{"compound": "trigonal Cd3Zn3SSe5", "space_group": "#156", "method": "DFT (PBEsol)", "computed widest gap near the Fermi level [eV]": 0.575, "computed gap between filled and empty levels [eV]": 0.575}